Simulation summary

Task: estimate the r²SCAN result for V_Si near the interface of HfO2-capped SiO2 on Si(001) (4.4 Å into the Si from interface 1, the upper (001) face of Si against SiO2, at a site bonded to 4 Si) (remark: one site in one model; a nearby site is lower; a lower state of another sort isn't counted; the defect moves or rebonds away from this site; the same calculation in HSE06 missed its lab check).
Answer: -1/-2 trap level above the silicon valence band edge 0.73 eV